Computed values

compound & space group & expt. & functional & remark & result \\
\hline
I41md TaP(001) on I-42d AgAlSe2(110) & - & - & r2SCAN+rVV10 & - & shortest nearest-neighbour distance across the interface 2.57 angstrom; potential step due to the interface dipole -0.490 eV \\
CaZrO$_{3}$/La$_{0.5}$Y$_{0.5}$Sc$_{0.5}$Lu$_{0.5}$O$_{3}$ interface, (001) orientation, at the in-plane lattice constant of PrScO$_{3}$ & - & - & a dielectric-dependent hybrid + spin-orbit coupling & this method failed a lab check: barrier for electrons & CBO (La$_{0.5}$Y$_{0.5}$Sc$_{0.5}$Lu$_{0.5}$O$_{3}$ − CaZrO$_{3}$) 1.16 eV \\
film of cubic YZn(110) on tetragonal CuBSe$_{2}$(110) & - & - & r2SCAN+rVV10 & this method failed a lab check: work of separation & interface separation energy 1.86 J m⁻² \\
film of antiperovskite Ti$_{3}$InN(100) on rhombohedral CuAlO$_{2}$(01-12) & - & - & r2SCAN+rVV10 & - & shortest nearest-neighbour distance across the interface 2.04 angstrom; potential step due to the interface dipole 0.0650 eV \\
P4/mmm MnGa(001) on Fm-3m TiN(100) & - & - & r2SCAN+rVV10 & - & interface separation energy 1.94 J m⁻²; shortest nearest-neighbour distance across the interface 2.04 angstrom \\
Y(0001)–ML HfS$_{2}$ interface & - & - & r2SCAN+rVV10 with HSE06 band edges & the sheet didn't stay whole; this method failed a lab check: a barrier's change between two contacts, against spectra & n-type Schottky barrier height 0.314 eV; p-type Schottky barrier height 1.74 eV \\
Zn/InP(110) interface & - & - & r2SCAN with HSE06 band edges & this method failed a lab check: a barrier's change between two contacts on one III–V crystal; this method failed a lab check: a barrier's change between two nitrides or other such compounds on Si or Ge & n-type Schottky barrier height 0.331 eV; p-type Schottky barrier height 1.01 eV \\
In$_{0.25}$Al$_{0.1875}$Ga$_{0.5625}$As/Al$_{0.75}$Ga$_{0.25}$As$_{0.75}$Sb$_{0.25}$ interface, (001) orientation, at the in-plane lattice constant of GaAs & - & - & HSE06 + spin-orbit coupling & - & CBO (Al$_{0.75}$Ga$_{0.25}$As$_{0.75}$Sb$_{0.25}$ − In$_{0.25}$Al$_{0.1875}$Ga$_{0.5625}$As) 0.217 eV; VBO (In$_{0.25}$Al$_{0.1875}$Ga$_{0.5625}$As − Al$_{0.75}$Ga$_{0.25}$As$_{0.75}$Sb$_{0.25}$) -0.0465 eV; theoretical band gap E$_{g}$ of In$_{0.25}$Al$_{0.1875}$Ga$_{0.5625}$As 1.26 eV; theoretical band gap E$_{g}$ of Al$_{0.75}$Ga$_{0.25}$As$_{0.75}$Sb$_{0.25}$ 1.44 eV \\
CuAu(101)/TeO$_{2}$(100) (paratellurite type) & - & - & r2SCAN+rVV10 & - & metal–substrate distance 2.52 angstrom \\
rock-salt MgO(100) on a tetragonal SnO(001) substrate & - & - & r2SCAN+rVV10 with HSE06 band edges & - & VBO (MgO − SnO) -2.32 eV; CBO (MgO − SnO) 4.13 eV \\
Ge$_{3}$AsP$_{2}$ & C2/m & - & rev-vdW-DF2 & - & ΔE$_{f}$ -0.02 eV per atom \\
trigonal CaZn$_{2}$As$_{2}$(0001) with an orthorhombic Ru$_{2}$Si(100) overlayer & - & - & r2SCAN+rVV10 with HSE06 band edges & this method failed a lab check: a barrier's change between two metals on one substrate & n-type Schottky barrier height 0.722 eV; p-type Schottky barrier height 0.492 eV \\
Gd$_{3}$Si$_{5}$/Si(110) interface, with Sr segregation & - & - & r2SCAN with HSE06 band edges & this method failed a lab check: a barrier's change on adding atoms; 4f levels left out & n-type Schottky barrier height 0.417 eV; p-type Schottky barrier height 0.702 eV \\
SrHfO$_{3}$/PbTiO$_{3}$ interface, (001) orientation, at the in-plane lattice constant of KNbO$_{3}$ & - & - & a dielectric-dependent hybrid + spin-orbit coupling & this method failed a lab check: barrier for electrons & CBO (PbTiO$_{3}$ − SrHfO$_{3}$) -2.44 eV \\
Fm-3m Cu(111) on Cmcm La3TaO7(001), fit 2 & - & - & r2SCAN+rVV10 & this method failed a lab check: work of separation & interface separation energy 0.872 J m⁻² \\
La6CoPb2 & Fm-3m & - & r²SCAN & - & bulk modulus B 38 GPa \\
Im-3m W(111) on I4/mmm In(101) & - & - & r2SCAN+rVV10 & - & interface separation energy 3.13 J m⁻²; shortest nearest-neighbour distance across the interface 2.83 angstrom; Φ(W) − Φ(In) 0.275 eV \\
β-(Al$_{0.375}$Ga$_{0.625}$)$_{2}$O$_{3}$/β-(Al$_{0.25}$Ga$_{0.75}$)$_{2}$O$_{3}$ interface, (010) orientation, at the in-plane lattice constant of β-Ga$_{2}$O$_{3}$ & - & - & a dielectric-dependent hybrid + spin-orbit coupling & this method failed a lab check: barrier for holes & VBO (β-(Al0.375Ga0.625)2O3 − β-(Al0.25Ga0.75)2O3) -0.0618 eV \\
film of cubic CeO$_{2}$(110) on orthorhombic ZrGeTe$_{4}$(010) & - & - & r2SCAN+rVV10 & - & interface separation energy 0.276 J m⁻²; shortest nearest-neighbour distance across the interface 1.97 angstrom; potential step due to the interface dipole -0.825 eV \\
cubic MgSe$_{2}$(100) with a cubic AuZn(110) overlayer & - & - & r2SCAN+rVV10 with HSE06 band edges & this method failed a lab check: a barrier's change between two metals on one substrate & n-type Schottky barrier height 1.43 eV; p-type Schottky barrier height 1.23 eV \\
Y$_{0.9}$Mg$_{0.1}$O$_{1.45}$/4H-SiC gate stack & - & - & r²SCAN & a learned potential made the glass & insulator mass density ρ 4.70 g/cm3; electronic dielectric constant of the gate insulator 3.64 \\
rock-salt ScBi & - & - & r2SCAN+rVV10 & - & ΔE$_{f}$ -0.86 eV per atom \\
4H SiC(11-20) on an orthorhombic SrCaSn(100) substrate & - & - & r2SCAN+rVV10 with HSE06 band edges & - & VBO (SiC − SrCaSn) -1.02 eV; CBO (SiC − SrCaSn) 1.51 eV \\
film of orthorhombic IrSi(011) on hexagonal Ru(0001) & - & - & r2SCAN+rVV10 & - & interface separation energy 4.06 J m⁻²; shortest nearest-neighbour distance across the interface 2.27 angstrom; Φ(IrSi) − Φ(Ru) -0.212 eV \\
cubic Ge(111) with a fcc Rh(111) overlayer & - & Rh on Ge: Schottky barrier for electrons = 0.4 eV (300 K, n-type, highest reported value) & r2SCAN+rVV10 with HSE06 band edges & this method failed a lab check: a barrier's change between two metals on one substrate & n-type Schottky barrier height 0.733 eV; p-type Schottky barrier height -0.0616 eV \\
Si/Si0.90625Ge0.09375 on Si0.5Ge0.5(001) & - & - & HSE06 + spin-orbit coupling & - & CBO (Si$_{0.90625}$Ge$_{0.09375}$ − Si) 0.0722 eV; VBO (Si − Si$_{0.90625}$Ge$_{0.09375}$) -0.0455 eV; theoretical band gap E$_{g}$ of Si 0.793 eV; theoretical band gap E$_{g}$ of Si$_{0.90625}$Ge$_{0.09375}$ 0.819 eV \\
fluorite-type HgF$_{2}$(111) on a cubic GaAs(111)A substrate, lattice match 3 & - & - & r2SCAN+rVV10 with HSE06 band edges & - & VBO (HgF$_{2}$ − GaAs) -1.97 eV; CBO (HgF$_{2}$ − GaAs) -0.786 eV \\
film of fluorite-type NiSi$_{2}$(110) on cubic RbI(100) & - & - & r2SCAN+rVV10 & - & shortest nearest-neighbour distance across the interface 3.10 angstrom; potential step due to the interface dipole 1.04 eV \\
film of cubic ScPd$_{3}$(111) on rhombohedral NaBiO$_{3}$(0001) & - & - & r2SCAN+rVV10 & this method failed a lab check: work of separation & interface separation energy 3.40 J m⁻² \\
orthorhombic Al$_{2}$TiO$_{5}$(010) on a cubic Ge(111) substrate, lattice match 2 & - & - & r2SCAN+rVV10 with HSE06 band edges & - & VBO (Al$_{2}$TiO$_{5}$ − Ge) -3.73 eV; CBO (Al$_{2}$TiO$_{5}$ − Ge) 0.322 eV \\
V$_{12}$CoAl$_{3}$ & Pmmm & - & r²SCAN & the magnetic order is undecided & largest site-resolved magnetic moment 0.33 Bohr magnetons; magnetization 0.00 T; Fermi-level spin polarization magnitude 0.00 %; energy change from FM to the most stable non-FM ordering 0.0 meV per magnetic atom \\
MgZnO (25% Mg)/ZnO interface, (0001) orientation, at the in-plane lattice constant of ZnO & - & - & HSE06 + spin-orbit coupling & this method failed a lab check: barrier for holes & VBO (Mg$_{0.25}$Zn$_{0.75}$O − ZnO) -0.203 eV \\